Calculated properties

Calculations on germanium on the gallium site in beta-silver gallium oxide (1/8 substitution) with r2SCAN+D3(BJ)-ATM (remark: doubtful) yield a substitution energy of 0.74 eV.
With r2SCAN, we obtain for Y2ScGaN4 (space group C2/m) a harmonic average of the effective mass of holes over crystal directions of 0.513 m0.
With HSE06, we obtain for a neutral missing copper atom in AgCuNiSn (space group No. 11) (cell size N$_{atoms}$ = 32) a N(E) within ~0.4 eV of E$_{F}$ of 0.277 states/eV per atom.
Calculations on arsenic on the carbon site (next to 4 Nb) in ZrNb$_{2}$Si$_{2}$C$_{5}$ (space group No. 156) (1/20 substitution) with HLE17 yield a N(E) within ~0.4 eV of E$_{F}$ of 0.271 states/eV per atom.